Calculated properties

## a-InGaZnO4 obtained at a quenching rate of 3 K ps⁻¹, O atom (of a hydroxyl; neighbours Zn at 2.04 Å (which has 5 O), Ga at 2.06 Å (5 O), Zn at 2.15 Å (6 O); H at 0.972 Å; 0.97 Å from the defect) at interstitial H (charge -1; as a hydroxyl; nearest metals Zn at 2.5 Å, Zn at 2.6 Å, Ga at 2.7 Å, Zn at 2.8 Å and Ga at 3.2 Å)
HSE06 ΔSCF on r²SCAN geometries results
remark: a learned potential made the glass; metals trap two of the electrons, and in HSE06 such forms are almost never as stable as charge +1; includes a lasting rearrangement of the glass; without the cell's charged background, about 0.2 eV higher per unit of positive charge
oxygen 1s core-level binding energy minus its mean value in the film without defects: 1.22 eV

## low-cristobalite SiO2 (101) facet terminated by single silanols at 4.9/nm², O atom (in a molecule with no bond to the surface; bonded to H and C; accepting 2 H bonds from O, donating an H bond to O) of intact adsorbed MeOH, coverage 0.61 × 10¹⁴ cm⁻²
PBEsol ΔSCF on r²SCAN+rVV10 geometries results
remark: not checked against measurements
O 1s core-electron binding energy shift (ΔCEBE) relative to O bonded to H and C in an isolated methanol molecule: 0.00 eV